First-principles data

| Crystal | Symmetry | System | Method | Remark | Result |
|---|---|---|---|---|---|
| HfAsP | P4/nmm | (100) slab, 14.3 Å thick layer | HSE06 | doubtful: it includes the strain energy of another functional's geometry | γ_surf 1.46 J/m^2 |
| Ag3Sc2Mg2 | R-3m | - | r2SCAN | - | ΔHf -0.17 eV atom⁻¹ |
| Zn2Co2Ir2TiZr | P-4m2 | Na_Zr, on 1 of 4 sublattice sites | HSE06 | - | DOS near EF (about ±0.4 eV) 0.274 states/eV per atom |
| SnAu | Pnma | (100) slab, 8.7 Å thick layer | r2SCAN | - | average nearest-neighbor distance 2.768 angstrom; distance between the top and bottom atomic planes of the slab 6.849 angstrom; shortest interatomic distance 2.764 angstrom |
| NiPd2Pt2Fe4 | - | (100) film, thickness ≈ 11 Å, indices referred to the ordered cell, Mn substituted for the outermost Pd | HSE06 | - | E_vac − EF 3.95 eV |
| Zn2AuLaGe | I4mm | Ag_Au, on 1 of 5 sublattice sites | HSE06 | - | ΔE_sub 0.85 eV |
| PbPt5Si | P4/mmm | Ga_Si, on 1 of 4 sublattice sites | optPBE-vdW | - | DOS near EF (about ±0.4 eV) 0.333 states/eV per atom |
| Al3Au2IrZrHf2 | Amm2 | (010) slab, 5.8 Å thick layer | PBEsol | - | DOS near EF (about ±0.2 eV) 0.820 states/eV per atom |